Computed values

crystal	space group	system	theory	frequency at which the normalised accumulated lattice thermal conductivity for 100 nm crystallites reaches 50% [1/cm]	frequency at which the normalised accumulated lattice thermal conductivity for 100 nm crystallites reaches 90% [1/cm]
LiZnN	F-43m	at 600 K	r2SCAN meta-GGA	132	407